First-principles data

According to r2SCAN meta-GGA, U3B2N2 (space group R-3m, No. 166) has a volume of 13.0 Å3/atom. At the HSEsol level, vacancy-ordered double perovskite K2SnBr6 (space group Fm-3m, No. 225) shows a volume of 32.4 Å3/atom. At the r2SCAN meta-GGA level, La2Mn2AlGe3 (space group I-4m2, No. 119) shows a volume of 21.2 Å3/atom. At the r2SCAN meta-GGA level, MgTiB (space group P6_3/mmc, No. 194) (no spin) shows a volume of 14.5 Å3/atom.